Simulation summary

ScInTe3 [Pnma, #62] by r2SCAN+rVV10 => modulus of rigidity (G) 14 GPa, elastic modulus 35 GPa
calcite-type ZnCO3 by r²SCAN => modulus of rigidity (G) 58 GPa, elastic modulus 153 GPa
TiO [Fm-3m] by r²SCAN => modulus of rigidity (G) 72 GPa, elastic modulus 192 GPa
Mg2Au [I4/mcm] by r²SCAN => modulus of rigidity (G) 24 GPa, elastic modulus 64 GPa
Cu3Zn [P-6m2, #187] by r²SCAN => modulus of rigidity (G) 42 GPa, elastic modulus 115 GPa
YNiC [P42/mmc, #131] by r²SCAN => modulus of rigidity (G) 64 GPa, elastic modulus 167 GPa
MoSn2 [I4/mmm, #139] by r²SCAN => modulus of rigidity (G) 99 GPa, elastic modulus 238 GPa
BeGeP2 [I-42d] by r²SCAN => modulus of rigidity (G) 71 GPa, elastic modulus 169 GPa